B2GP-PLYP-D3(BJ)//ωB97X-D3(BJ) gives the gas-phase electron-impact dissociative ionization e + SiF(OH)₃ → Si(OH)₃⁺ + F + 2e (remark: not checked against measurements) a thermodynamic threshold energy at 0 K of 13.66 eV.

B2GP-PLYP-D3(BJ)//ωB97X-D3(BJ) gives the gas-phase dissociative electron attachment e⁻ + Hf(SiCl3)Cl3 → Hf(SiCl3)Cl2 + Cl⁻ (remark: not checked against measurements) a thermodynamic threshold energy at 0 K of 1.98 eV.